crystal; system; theory; remark; base-10 logarithm of the defect diffusion coefficient (cm²/s) parallel to [11-1] at 300 °C
Si adatom on WSi2(112) (C11b phase, Si-terminated); lowest-energy surface reconstruction found within the (1×1) cell; RPBE + transition-state theory with r2SCAN vibrations; "the same calculation in r2SCAN missed its lab check on pure metals' adatoms; this form of the face wouldn't be stable in equilibrium"; -8.9